{"compound": "scandium indium sulfide (ScInS3)", "space_group": "Cmc2_1", "system": "wavelength: 1550", "method": "crystal optics for second-harmonic generation (r2SCAN+rVV10's bands, shifted to HSE06's gap)", "walk-off angle along the optimal phase-matching direction at 1550 nm [deg]": 5.7, "Δn(1550 nm)": 0.359, "min. phase-matched λ_2ω [nm]": 482}